First-principles data

At the r²SCAN level, Ru2YSi2 (I4/mmm, No. 139) shows a volume of 16.6 Å³/atom.

At the r²SCAN with HSE06 band edges level, H at an interstitial site in Al2MgS4 (Pnma, No. 62) (in the growth limit that most favours this defect) shows a formation energy with Fermi level in mid gap of 1.72 eV.

According to r²SCAN+rVV10 with HSE06 band edges, a Te-on-Cd antisite defect in CdHgTe2 (P-4m2, No. 115) (remark: further charges may be stable) has a unpaired electrons (charge +2) of 0.00, a unpaired electrons (charge +1) of 1 and a unpaired electrons (charge 0) of 0.00.

At the r²SCAN+rVV10 level, the (0 0 1) face of Au4AgBa2Sb3 (P-4m2, No. 115) (top layer a half layer of Au, then Sb) shows an outer atoms move out from slab middle (Au) of -0.82 Å.

According to HSE06, a Co-for-As substitution in Cu4KAsS4 (P21, No. 4) has a transition level above valence band (0/-1) of 0.54 eV, a transition level below conduction band (0/-1) of 1.71 eV, a transition level above valence band (-1/-2) of 2.22 eV and a transition level below conduction band (-1/-2) of 0.03 eV.

According to r²SCAN with HSE06 band edges, a Hf-for-Sc substitution in Sc2Se3O9 (P63/m, No. 176) has a zero phonon line (hole capture at charge -1) of 3.87 eV, a relaxation energy (hole capture at charge -1) of 0.89 eV, a mean phonon energy (hole capture at charge -1) of 79 meV, a classical barrier to nonradiative capture (hole capture at charge -1) of 2.48 eV, an emission peak if radiative (hole capture at charge -1) of 2.98 eV and an emission width at 300 K (hole capture at charge -1) of 0.66 eV.

According to r²SCAN+U+rVV10, the (0001) surface of O1-NiO2 (P-3m1) (ending in O over Ni) has an outer atoms move out from slab middle (O) of 0.00 Å.

At the r²SCAN level, the (0 0 1) face of PdLaSiN (P4/nmm, No. 129) (top layer N, then La) shows a tensile surface stress averaged over directions of 2.7 N/m.

At the r²SCAN level, the (001) surface of α-Ta5Si3 (I4/mcm) (ending in half a plane of Si over 2 Ta) shows a tensile surface stress averaged over directions of 0.6 N/m.

At the r²SCAN level, a defect pair of a N-for-O substitution and F at an interstitial site in monoclinic ZrO2 (remark: N_O–F_i(0) can rearrange into a lower defect; N_O–F_i can rearrange into a lower defect; F_i can rearrange into a lower defect) shows a binding energy (positive if they attract) (N_O(+1) + F_i(-1) → N_O–F_i(0)) of 1.43 eV.

At the r²SCAN+rVV10 level, a neutral S vacancy defect in WSeS (P-6m2, No. 187) (S-rich) shows a formation energy of 3.57 eV.

According to r²SCAN, the (0 1 1) face of Pd5CaP2 (Immm, No. 71) (top layer a half layer of Ca, then Pd) has a work function of 3.73 eV.